Simulation summary

r2SCAN+rVV10 run on one Re atom on a free-standing octahedral (1T) HfSe2 monolayer missing one Se atom from the upper face and a nearest Se atom from the lower face, at the transition state for crossing the sheet finished: atom-to-midplane distance of the sheet = 0.86 Å, Bader charge of Re = -0.84 e, shortest Re-Hf distance = 2.42 Å, shortest Re-Se distance = 2.67 Å, sheet deformation energy = 1.58 eV
r2SCAN+rVV10 run on one Cd atom on free-standing monolayer 1T-PtS2 with two S vacancies, one in each face and as close as they can be, where it lands (remark: this method missed its lab check) finished: atom-to-midplane distance of the sheet = 1.76 Å
r2SCAN+rVV10 run on one Sr atom on free-standing monolayer 1T-HfSe2 with two Se vacancies, one in each face and as close as they can be, at its deepest site finished: atom-to-midplane distance of the sheet = 2.87 Å, Bader charge of Sr = 1.44 e, shortest Sr-Se distance = 3.01 Å, shortest Sr-Hf distance = 3.47 Å
r2SCAN+rVV10 run on single Cr atom on unsupported pristine trigonal-prismatic (1H) monolayer MoS2 at 4% equibiaxial tensile strain, at its final position after adsorption (remark: this method missed its lab check) finished: atom-to-midplane distance of the sheet = 2.84 Å
r2SCAN+rVV10 run on single Mn atom on unsupported pristine single-layer graphene at 2% equibiaxial tensile strain, at its final position after adsorption (remark: this method missed its lab check) finished: atom-to-midplane distance of the sheet = 2.03 Å
r2SCAN+rVV10 run on one C atom on free-standing monolayer h-BN with a four-atom hole (one N and its three neighbours), in its as-landed position (remark: bonds of the sheet break open) finished: distance to the membrane center plane = 0.00 Å, Bader charge on C = 1.43 e, magnetic moment in the PAW sphere of C = 0.49 μB, nearest-neighbour C(guest)–N(sheet) separation = 1.31 Å, largest atomic shift in the 2D host lattice = 0.41 Å, net magnetic moment = 2 μB
r2SCAN+rVV10 run on one Sc adatom on free-standing monolayer h-BN with a four-atom hole (one N and its three neighbours) whose 6 rim atoms each carry one H, at the transition state for crossing the sheet finished: atom-to-midplane distance of the sheet = 0.09 Å, Bader charge of Sc = 0.63 e, local magnetic moment on the Sc atom from Hirshfeld partitioning = 0.77 μB, total spin magnetic moment = 1 μB, shortest Sc-H distance = 2.24 Å, shortest Sc-N distance = 2.28 Å